amorphous InGaZnO$_4$ with a low mass density of 5.24 g cm⁻³, In atom (bonded to 4 O and 1 H; to 4 O without the defect; 1.92 Å from the defect) at interstitial H (charge -1; as H on metal; nearest metals In at 1.8 Å, In at 1.9 Å, Zn at 2.6 Å, Ga at 2.8 Å and In at 3.4 Å) | DFT-r2SCAN (remark: such values missed their lab check, which had only other elements; a learned potential made the glass; usually not the lowest form at this charge; includes a lasting rearrangement of the glass) | ¹¹⁵In quadrupolar coupling constant C_Q 205 MHz | quadrupole asymmetry parameter η 0.34
In-Ga-Zn oxide (amorphous, 3:1:2 metal atomic ratio), In atom (bonded to 5 O; 2.67 Å from the defect) at interstitial H (charge +1; as a hydroxyl; nearest metals In at 2.6 Å, In at 2.7 Å, In at 2.8 Å, Ga at 2.8 Å and In at 2.9 Å) | DFT-r2SCAN (remark: such values missed their lab check, which had only other elements; a learned potential made the glass) | ¹¹⁵In quadrupolar coupling constant C_Q 162 MHz | quadrupole asymmetry parameter η 0.49